amorphous SiO2 with a surface OH density of 4.1 nm⁻², surface Si atom (bonded to 3 O, and to F of the adsorbate; 1.7 Å below the adsorbate-free surface's top heavy atom) beside reacted XeF2 (split into FXe (on O) and F (on Si)), surface concentration Γ = 0.69 nm⁻²
functional: HSE06 ΔSCF on r2SCAN+rVV10 geometries
remark: its lab check passed, but had no case like this; one small patch, and a learned potential made the glass; the surface is metastable, as it has a lower form; other products may be lower
Si 2p3/2 core-electron binding energy (CEBE) from the adsorbate-free substrate's vacuum level on a scale anchored to one measured line: 109.54 eV
Si 2p3/2 binding energy shift relative to the substrate peak: 0.63 eV

o-HfO2 [Pca2_1], nearest-neighbor O_i–H_i pair, charge 0, spin 1/2, about C1 symmetry, nucleus: Hf with 7 O at 2.02 to 2.24 Å, 2.08 Å from the atom with the most spin
functional: PBEsol on HSE06 geometries
remark: this charge is never the stable one; the electron may be partly the host's own
Voronoi spin population of the atom: -0.010 electrons